Simulation summary

PBEsol on r2SCAN geometries run on Al2O3, recoil event initiated on the oxygen sublattice, corundum, CN = 4 (Al), 190 atoms, 0 K, one run with E_PKA = 24.8 eV, direction [-0.2 -0.8 1 -0.17], 61° off a PKA-to-ligand vector, impact parameter b = 0.9 Å to Al 3.1 Å ahead (remark: not checked against measurements) finished: maximum potential energy along the trajectory relative to the perfect crystal = 18.85 eV
harmonic transition-state theory on optB88-vdW//rev-vdW-DF2 run on reaction Ru(dmbd)(CO)3* → Ru(CH3C(CH)C(CH2)CH3)(CO)3* + H* on Ru(0001) precovered with 7.5 NH per nm², 1.59 nm² cell, dmbd: 2,3-dimethylbutadiene (remark: the same calculation in rev-vdW-DF2 missed its lab check on clean surfaces' barriers; may be too fast, as any rise to the separated fragments isn't counted) finished: log10 of the forward rate coefficient in s⁻¹ at 200 °C = 4.6, log10 of the forward rate coefficient in s⁻¹ at 300 °C = 6.2, log10 of the forward rate coefficient in s⁻¹ at 400 °C = 7.4, log₁₀ of the reaction probability per gas-surface collision at 300 °C, without blocking by the layer = 0.0
LDA run on SrZrO3 (perovskite, 8 f.u. cell, 2 Ba in place of Sr), one quasirandom cell at its zero-stress lattice parameters, P21/m space group, pseudocubic axes ordered a ≤ b ≤ c (remark: not checked against measurements) finished: cell parameter a = 4.070 Å, b = 4.077 Å, cell length c = 4.092 Å, formula unit volume Vfu = 67.91 Å^3, average bond angle at anions shared by neighboring octahedra = 157.5 degrees, largest deviation of α, β or γ from 90° = 0.2 degrees
r2SCAN+rVV10 run on B/P co-doped amorphous silica (3 B and 2 P per 14 Si, Si28B6P4O75 supercell), one Ar atom, transition state at the bottleneck of one simulation cell, in a ring of 5 Si, 1 B, 1 P and 7 O atoms, centered 2.04 Å from the nearest atom of the unperturbed glass, shortest contact Ar–O 2.60 Å (remark: the glass is a bond-switching model) finished: net atomic charge on Ar (Bader) = 0.00 e, greatest distance moved by any atom of the glass = 0.58 Å, glass deformation energy E_def = 0.44 eV
ωB97M-V/SMD//B3LYP-D4 run on aqueous cleavage of the Si-Si bond of Si(OH)-Si under the dimer of a nine-atom cage cut from Si(100) and capped with H (a cluster model of silicon) by water, 3 additional explicit water molecules, pure water, direct pathway without an adduct (remark: this method missed its lab check) finished: largest free energy barrier at 25 °C measured from the reactants or any preceding minimum = 90.7 kJ mol⁻¹, log10(k_Eyring/s⁻¹) per bond at 25 °C in pure water = -3.1
rev-vdW-DF2 run on CH3C(CH)CH on N-terminated ε-TaN(10-11) (remark: this method missed its lab check) finished: E_form using CH4 gas and H2 gas as references = 2.31 eV
r2SCAN run on wurtzite ZnO with 8.33% Be on the cation sublattice, (0001)-oriented film at 0% biaxial strain, single Zn44Be4O48 special quasirandom structure (remark: not checked against measurements) finished: stiffened longitudinal acoustic velocity along c = 6.66 km/s
r2SCAN run on an O vacancy near the interface of amorphous HfO2 on amorphous Al2O3, 0.5 Å into the amorphous HfO2 from interface 2, at a site bonded to 1 Al + 3 Hf (remark: one site in one model; not converged with the cell's size; a lower structure may be missing; the same calculation in HSE06 missed its lab check) finished: thermodynamic charge-state transition energy (+2/0) measured from the valence band top of amorphous HfO2 = 3.11 eV
r2SCAN run on amorphous multicomponent oxide with In, Ga and Zn cations in a mole ratio of 1:3:6, Zn atom (neighbours O at 1.96, 2.00 and 2.12 Å; H at 1.57 Å; nearest metal Zn at 2.73 Å; 1.57 Å from the defect) at an O vacancy holding two H (charge 0; as two H on metals; the missing O was bonded to 1 Ga and 3 Zn; nearest metals Zn at 2.0 Å, Zn at 2.1 Å, Ga at 2.6 Å, Zn at 2.8 Å and Zn at 3.3 Å) (remark: not checked against measurements; a learned potential made the glass; with the core hole its sign may differ) finished: Zn 1s binding energy shift in the initial-state approximation, relative to the Zn mean in the pristine film = 1.14 eV, initial-state zinc 1s core-electron binding energy minus that of the same atom without the defect = 0.75 eV
rev-vdW-DF2 on r2SCAN+rVV10 geometries run on amorphous hydrogenated silicon carbide (a-SiC:H) containing 42 at.% hydrogen (Si40C44H60 model), reaction Si-H + H2 → Si-H + H2 of one molecule with one Si-H bond, for one reaction site picked to give a low-energy transition state, where H bonded to 1 Si is displaced from Si bonded to 1 H and 3 C, breaking a 1.47 Å bond (remark: not checked against measurements; the glass is a bond-switching model) finished: reactant complex energy with respect to the isolated molecule and the empty glass = 0.02 eV
r2SCAN run on amorphous multicomponent oxide with In, Ga and Zn cations in a mole ratio of 2:1:1, Zn atom (bonded to 4 O; 3.67 Å from the defect) at an O vacancy holding two H (charge 0; as two H on metals; the missing O was bonded to 1 In, 1 Ga and 1 Zn; nearest metals Zn at 1.5 Å, Ga at 2.0 Å, In at 2.2 Å, Ga at 2.8 Å and Zn at 3.7 Å) (remark: such values missed their lab check; a learned potential made the glass) finished: ⁶⁷Zn quadrupole coupling constant (C_Q) = 25.4 MHz, quadrupole asymmetry parameter η = 0.67
LAK on r2SCAN geometries run on amorphous In-Ga-Zn oxide (In:Ga:Zn = 5:1:6), O atom (bonded to 2 In and 2 Zn; 2.60 Å from the defect) at interstitial H (charge +1; as a hydroxyl; nearest metals Zn at 2.5 Å, In at 2.6 Å, In at 2.7 Å, In at 3.1 Å and Ga at 3.2 Å) (remark: such values missed their lab check; a learned potential made the glass) finished: electric quadrupole coupling constant C_Q of the O-17 nucleus = 3.90 MHz
harmonic transition-state theory on RPBE//rev-vdW-DF2 run on CCC(ads) → C2(ads) + C(ads) on Rh(211) finished: log10 of the forward rate coefficient in s⁻¹ at 200 °C = 2.6, log10 of the forward rate coefficient in s⁻¹ at 300 °C = 4.4, log10 of the forward rate coefficient in s⁻¹ at 400 °C = 5.7, base-10 logarithm of the per-site reverse rate constant in s⁻¹ at 300 °C and unit coverages = -4.0
TASK on r2SCAN+rVV10 geometries run on a shorted capacitor of wurtzite Al0.67Sc0.33N (0001) between Pt(111) electrodes, 8 cation planes thick, ordered alloy with zigzag chains of the rarer cation, fcc Pt strained to fit the film, abrupt single-domain model, with 2/3 N added for each outermost cation at its top interface, polarized toward the top interface (remark: the same calculation in HSE06 missed its lab check) finished: electron SBH at the interface on the tail side of the polarization vector = 2.30 eV, n-type Schottky barrier with polarisation pointing towards the interface = 2.72 eV, hole barrier Φh at the interface with negative bound polarization charge = 1.65 eV, p-type Schottky barrier with polarisation pointing towards the interface = 1.22 eV
PBEsol run on the 180° domain wall on (31-40) in wurtzite ZnO, an IDB* with a kink every 3½ cells, whose step moves those kinks, at -2% biaxial strain across the polar axis (remark: not checked against measurements) finished: domain wall formation energy (DWE) = 203.1 mJ/m², activation energy per unit area for moving the entire domain wall one step = 83.1 mJ/m², polarization difference across the domain wall = 188.1 μC/cm2
r2SCAN on r2SCAN+rVV10 geometries run on a free-standing (100) film of 8 cation layers cut from tetragonal (P42/nmc) HfO2, indexed on a 3.6 × 3.6 × 5.2 Å cell, with 1 HCl taken up on each face per 37 Å² cell (remark: not checked against measurements; rough, as the bare film leaves this phase) finished: mean HCl uptake energy per molecule, relative to the adsorbate-free film (negative if downhill) = -1.808 eV